DFT results

Compound  System  Method  Remark  Minimum segregation energy over all sites, relative to an interstitial site in bulk Cu (negative if bound) [eV]
C at the Σ13 (320)[001] symmetric tilt grain boundary in fcc Cu  one solute atom per 0.69 nm²  r2SCAN  this method missed its lab check  -0.70